At the DFT-r2SCAN level, Mo2 N5 Y1 (P2_1/c, monoclinic) shows a theoretical band gap of 1.49 eV. According to r2SCAN+rVV10, Nb2 O5 Sr1 (Cmmm, orthorhombic) has a theoretical band gap of 0.00 eV.